We ran DFT (r2SCAN) on orthorhombic NbRu2Ta2W (Cmmm) (under uniaxial strain of +1.5% in the [001] direction) and found that its DOS within ~0.2 eV of EF is 0.625 states/eV per atom, its strain energy is 2.808 meV/atom and its σ_uniaxial (tensile > 0) is 3.636 GPa.
When hexagonal C2GeTi4Zn (P-6m2) is calculated with DFT (r2SCAN), the DOS within ~0.2 eV of EF is 0.422 states/eV per atom.
We ran r²SCAN+SOC on HfNbRuZn (I4/mmm) (+2.25% shear strain between [001] and [110]) and found that its DOS within ~0.2 eV of EF is 0.694 states/eV per atom, its strain energy is 1.593 meV/atom and its shearing stress is 1.413 GPa.
We ran TM on tetragonal AlIr3V2 (P4/mmm) (remark: doubtful: the cell isn't fully relaxed) and found that its DOS within ~0.2 eV of EF is 0.767 states/eV per atom.
When FeCr2S4 (C2/m) (-0.8% biaxial strain in the (001) plane) is calculated with DFT (r2SCAN), the DOS within ~0.2 eV of EF is 0.571 states/eV per atom, the strain energy is 1.463 meV/atom and the average in-plane normal stress (+ tensile, − compressive) is -2.258 GPa.
When hexagonal C4V3W (P-6m2) (at the lattice parameters of WMo3C4) is calculated with BEEF-vdW, the DOS within ~0.2 eV of EF is 1.056 states/eV per atom.
When tetragonal As5Ti4 (I4/m) is calculated with LDA (VWN), the DOS within ~0.2 eV of EF is 0.456 states/eV per atom.
We ran MS1 on rhombohedral Ge4Sn (R3m) and found that its DOS within ~0.2 eV of EF is 0.035 states/eV per atom.
We ran DFT (LDA) on tetragonal Ca4CuZn (P4/mmm) and found that its DOS within ~0.2 eV of EF is 0.920 states/eV per atom.
We ran PBEsol+SOC on tetragonal AgNi2S4V (P-42m) (under uniaxial strain of -1.2% in the [110] direction) and found that its DOS within ~0.2 eV of EF is 0.805 states/eV per atom, its largest local spin magnetic moment μ_spin is 0.510 μ_B and its largest orbital moment magnitude on any atom is 0.060 μ_B.
When Na2Zn2GeSn (P-6m2) is calculated with SCAN+rVV10 (remark: doubtful), the DOS within ~0.2 eV of EF is 0.329 states/eV per atom.
We ran DFT (r2SCAN) on orthorhombic Co2MoTa (Cmmm) and found that its DOS within ~0.2 eV of EF is 0.877 states/eV per atom, its mean carrier speed at the Fermi energy is 4.189 10⁵ m/s, its G_Hill is 80.97 GPa, its VRH Young's modulus is 219.7 GPa, its Poisson's ratio from the Hill-averaged bulk and shear moduli is 0.357 and its polycrystalline longitudinal sound velocity is 5.427 km/s.